Simulation summary

Formula	Space group	Case	Functional	Lattice parameter along the a axis [Å]	Length of lattice vector c [Å]	⟨dNN⟩ (dopant site, 8-fold coordination) [Å]	Change in average atomic volume [%]
Mo3WNb4	P4/mmm	Cr atom occupying a Mo lattice site (Cr_{Mo}) (site 1 of 2), 1 out of 12	r²SCAN	3.214	12.86	2.758	-0.669